| crystal | system | method | remark | +6/+5 CTL referenced to the VBM of amorphous In$_{3}$GaZn$_{2}$O$_{8}$ [eV] |
|---|---|---|---|---|
| V_O with added S near the a-Al$_{2}$O$_{3}$/a-In$_{3}$GaZn$_{2}$O$_{8}$ interface | within non-crystalline In$_{3}$GaZn$_{2}$O$_{8}$, 0.4 Å from interface no. 1 | HISS | one site in one model; a metastable level in HSE06; the glass itself may hold the carrier; the passivant doesn't stay bonded at the defect; includes a wider rearrangement of the stack; an unsure charge correction; its depth differs with its charge; the same calculation in HSE06 missed its lab check | 2.80 |